Be-doped Ge (Fd-3m, 6.8×10²⁰ cm⁻³, 1.56 at.% substitutional Be) (periodic array of neutral dopants, at the undoped r2SCAN lattice, no spin-orbit coupling, conduction band edge taken at L) was studied in TASK on r2SCAN geometries (remark: not checked against measurements), where its Ω_cell × rms hole–dopant matrix element Mkk′ for k and k′ 0.55 Å⁻¹ apart at 0.38 eV from the band edge equals 71 eV Å³.
Within HSE06 on r2SCAN geometries, ZnTe (F-43m) with Li on 6.25% of the Zn sites (1.1×10²¹ cm⁻³) (periodic array of neutral dopants, at the undoped r2SCAN+rVV10 lattice, no spin-orbit coupling) (remark: not checked against measurements) is found to have an Ω_cell × rms hole–dopant matrix element Mkk′ for k and k′ 0.73 Å⁻¹ apart at 0.23 eV from the band edge of 37 eV Å³.